## InCuAg$_4$ (110) surface (P4/mmm), 4.2 Å thick film
HISS results
remark: doubtful
density of states within about 0.2 eV of the Fermi level: 0.337 states/eV per atom

## WNb (010) surface (Amm2), 9.6 Å thick film
HSE06 results
density of states within about 0.2 eV of the Fermi level: 0.753 states/eV per atom

## B2 TlSm
LDA+U results
density of states within about 0.2 eV of the Fermi level: 4.076 states/eV per atom
mean Fermi velocity: 1.022 10⁵ m/s
spin polarisation near the Fermi level: 85.04 %
largest spin moment on one atom: 5.583 μB

## AuV$_4$C$_2$S (11$\bar{2}$0) surface (P$\bar{6}$m2), 4.5 Å thick film
PBEsol results
density of states within about 0.2 eV of the Fermi level: 0.829 states/eV per atom